Computed values

Cu3Sn intermetallic (P63/mmc, No. 194)
functional: r²SCAN, from the Fermi surface
average plasma frequency: 7.10 eV

MoSi (P-6m2)
functional: r²SCAN, from the Fermi surface
average plasma frequency: 3.87 eV

Ag2HgZn2 (I4/mmm)
functional: r²SCAN+rVV10, from the Fermi surface
average plasma frequency: 7.90 eV

DyNiSb2 (P4/nmm)
functional: r²SCAN, from the Fermi surface
average plasma frequency: 4.11 eV